1. bare NiAl(110) surface, surface Al atom (bonded to 6 Ni and 4 Al, and to O of the adsorbate; level with the adsorbate-free surface's top heavy atom; one of 2 alike) beside intact adsorbed acetone, coverage = 1.08/nm2: RPBE ΔSCF on r²SCAN+rVV10 geometries (remark: its lab check passed, but had no case like this; its calibration, in a metal, may not carry over) core-level Al 2p3/2 binding energy (from the Fermi level, calibrated to one measured line) 72.89 eV
2. centrosymmetric orthorhombic (Pbcn) HfO2 with Ba dopants on 3.12% of the metal sites and dopant-compensating vacancies on 1.56% of the O sites, -2% biaxial strain relative to the polar phase's (001) plane, lowest-energy orientation for this phase, one Hf31BaO63 SQS cell: HSE06 on r²SCAN+rVV10 geometries (remark: not checked against measurements) theoretical band gap (counting any defect levels) 5.6 eV
3. bare Mo(110), O atom (bonded to 3 Mo of the surface) of reacted SOCl2 (split into S (on Mo), O (on Mo) and 2 × Cl (on Mo)), coverage 0.89 per nm²: RPBE ΔSCF on r²SCAN+rVV10 geometries (remark: not checked against measurements; other products may be lower) core-level O 1s binding-energy shift (relative to O bonded to S in gaseous SOCl2, after adding the adsorbate-free surface's work function) -4.29 eV
4. OH-terminated amorphous SiO2 (4.1 OH nm⁻²), reaction O-[C3H9Si]* + MoCp2H2 → O-MoH(C5H5)2* + [C3H9Si]H (MoCp2H2 = bis(cyclopentadienyl)dihydridomolybdenum) at a full inhibitor layer of (dimethylamino)trimethylsilane (bound by SiMe3(NMe2) + H* → SiC3H9* + C2H7N; 2.8 per nm²), 1.45 nm² of surface per supercell: optB88-vdW//r²SCAN+rVV10 (remark: not checked against measurements; one patch of a glass that a learned potential made; the slab has a lower form) reaction energy (from the separated reactants to the adsorbed products) 1.07 eV, reaction energy (from the separated reactants to the separated products) 0.65 eV